Simulation summary

Task: estimate the PET-OMat-S (machine-learned potential) result for monoclinic Sc3BiSeS5 (P2_1/m).
Answer: polycrystalline transverse sound velocity 2.703 km s⁻¹ and Debye temperature derived from elastic moduli 322.0 K

Task: estimate the GGA-PBEsol result for tetragonal BaZn2Bi2 (I4/mmm).
Answer: bulk elastic modulus 47 GPa

Q: What does HSE12s+SOC give for a cubic Te(001) slab (Pm-3m) (slab thickness = 9.5 Å) (remark: doubtful)?
A: The workfunction is 4.54 eV.
In experiments on Te (hexagonal, P3121), the work function is 4.95 eV.

Q: What does r²SCAN give for Ru2RhAl3 (P-3m1)?
A: The electronic DOS in a window of about ±0.2 eV centered on the Fermi energy is 0.485 states/eV per atom.